Y3Sc4N7 in C2/m, 43% unlike-species pairs, C2/m ordering
functional: LAK
remark: doubtful: it includes the strain energy of another functional's geometry
E − E(C2/m order, 48% unlike pairs): -0.911 meV atom⁻¹

Ti5Nb2N7 in C2/m, C2/m order with 33% unlike pairs
functional: GGA-PBEsol
remark: doubtful: it includes the strain energy of another functional's geometry
E − E(C2/m order, 48% unlike pairs): 1.897 meV atom⁻¹